[HSEsol] cubic Ba2AlBiO6 (barium aluminum bismuth oxide) (Fm-3m): calculated direct band gap = 1.692 eV
[HSE06+D3(BJ)] trigonal HfSSe (P3m1): calculated direct band gap = 1.860 eV